Calculations on PbI2 (P31c, #159) with GGA-PBE yield a net magnetic moment μ of 0.00 Bohr magnetons per atom. Calculations on CsAg2H3 (P6/mmm, #191) with r²SCAN yield a net magnetic moment μ of 0.00 Bohr magnetons per atom. Calculations on KCa2Mg2As3 (R-3m, #166) with r²SCAN+rVV10 yield a net magnetic moment μ of 0.00 Bohr magnetons per atom. Calculations on Fr5Zr2Br2F11 (C2/m, #12) with r²SCAN yield a net magnetic moment μ of 0.00 Bohr magnetons per atom. With r²SCAN+rVV10, we obtain for Ag2PaF7 (C2/c) a net magnetic moment μ of 0.00 Bohr magnetons per atom. Calculations on TaPO2N2 (I41md, #109) with r²SCAN+rVV10 yield a net magnetic moment μ of 0.00 Bohr magnetons per atom. With r²SCAN, we obtain for Au3In2Bi (P63mc, #186) a net magnetic moment μ of 0.00 Bohr magnetons per atom. With r²SCAN+D4, we obtain for TiGeTeSe2 (Pnma, #62) a net magnetic moment μ of 0.00 Bohr magnetons per atom.